Computed values

Calculations on LiCuN (Pmn21, No. 31) with DFT-PBEsol yield a ΔEf of -0.04 eV/atom.